Simulation summary

In experiments on (In0.25Ga0.75)2O3 (alloy), the band gap is 4.55 eV (PLD film).
Task: estimate the PBE+D3(BJ) result for InGa3O6 in Cm.
Answer: calculated widest gap near the Fermi level 1.667 eV and calculated gap between filled and empty levels 1.667 eV

Task: estimate the DFT (r2SCAN) result for Cl substituting for F in rhombohedral FeF3 in R-3c (1 in 24) (remark: not the ground state; doubtful).
Answer: calculated widest gap near the Fermi level 1.151 eV and calculated gap between filled and empty levels 1.151 eV

Q: What does hybrid DFT (HSE06) give for a sheet of Ga2SeS?
A: The calculated widest gap near the Fermi level is 3.171 eV and the calculated gap between filled and empty levels is 3.171 eV.

Task: estimate the PBE+D3 result for a neutral Zn vacancy (site 5 of 5) in Cd5Zn5S2Te8 in P1 (40-atom cell).
Answer: calculated widest gap near the Fermi level 0.274 eV and calculated gap between filled and empty levels 0.000 eV

Task: estimate the rSCAN result for GeSi2N4 in Imma.
Answer: calculated widest gap near the Fermi level 2.451 eV and calculated gap between filled and empty levels 2.451 eV

Task: estimate the hybrid DFT (HSE06) result for Cd6Se5Te in P3m1.
Answer: calculated widest gap near the Fermi level 0.893 eV and calculated gap between filled and empty levels 0.893 eV

When AlN (2H, P63mc) is measured, the band gap is 6.2 eV (direct).
Q: What does hybrid DFT (HSE06) give for aluminum nitride (AlN) in Fm-3m?
A: The calculated widest gap near the Fermi level is 5.953 eV and the calculated gap between filled and empty levels is 5.953 eV.

In experiments on Pb0.5Sr0.5TiO3 (alloy), the optical gap is 3.55 eV (film).
Task: estimate the PBE+U result for a Bi dopant on a Ti site (Bi_Ti) (site 2 of 2) in strontium lead titanium oxide (SrPbTi2O6) in P4mm (with 25% bismuth) (remark: doubtful: the moment doesn't fit the electron count, so bands are partly filled on this k-mesh).
Answer: calculated widest gap near the Fermi level 1.205 eV and calculated gap between filled and empty levels 0.000 eV

Q: What does PBE+D3 give for Na4SiO4 in P-1?
A: The calculated widest gap near the Fermi level is 3.399 eV and the calculated gap between filled and empty levels is 3.399 eV.

Task: estimate the PBE0 result for a neutral Te-on-Se antisite defect (Te_Se) in HgCdSeTe in R3m (28-atom simulation cell).
Answer: calculated widest gap near the Fermi level 0.922 eV and calculated gap between filled and empty levels 0.922 eV

Q: What does hybrid DFT (HSE06) give for a neutral N vacancy (site 2 of 4) in Sc3Al2GaN6 in R3 (24-atom cell)?
A: The calculated widest gap near the Fermi level is 1.306 eV, the calculated gap between filled and empty levels is 0.899 eV, the net spin moment of the cell is 1 μB and the largest spin moment on one atom is 0.068 μB.

Task: estimate the DFT (PBE) result for Li2NbSbO6 in R-3.
Answer: calculated widest gap near the Fermi level 2.660 eV and calculated gap between filled and empty levels 2.660 eV